Simulation summary

Compound; Symmetry; System; Method; WF [eV]
Sr2InN(150) surface; #63; -; r2SCAN; 2.71
Hf4C3O; Cmmm; (201) surface; r2SCAN; 2.84
Pd5Al2Si; Pbam; (100) surface; r2SCAN; 4.50
YMoC2; Pnma; (100) surface; r2SCAN; 4.09
SrGaGe(11-28) surface; #194; -; r2SCAN+rVV10; 3.53
SrAl5(11-20) surface; #191; -; r2SCAN+rVV10; 3.95
Rh2SnAs; P21/c; (011) surface; r2SCAN; 4.78
In5Sn6(10-1) surface; #12; -; RPBE; 3.85
BaGaGe(11-28) surface; #194; -; r2SCAN; 3.10
Mn2Fe3Al3(010) surface; #8; -; r2SCAN; 4.46
L12 ScAl3(110) surface; #221; -; LDA; 4.14
ZrTa2C2(010) surface; #71; -; r2SCAN; 3.81
FeCo6; R-3; (21-31) surface; r2SCAN; 5.07
Ta4CoBe; P4/mcc; (310) surface, no spin; r2SCAN; 4.23
Mg5Al2(021) surface; #72; -; r2SCAN; 3.92
CrTe5; P2/m; (100) surface; r2SCAN; 5.25
Mn3Ga4(11-2) surface; #12; -; r2SCAN; 4.36
Y2ReAl3; R-3m; (10-11) surface; r2SCAN+rVV10; 3.11
Sc2Ir6B(110) surface; #225; -; r2SCAN; 4.49
ScTiSb(001) surface; #129; -; r2SCAN; 2.78
ScZr3Sb2; P4mm; (110) surface; r2SCAN; 3.55
Sc2PdAl(102) surface; #123; -; r2SCAN; 3.77
Pd16B3(111) surface; #15; -; RPBE; 4.48
Sc5SiTe5(101) surface; #12; -; r2SCAN; 4.02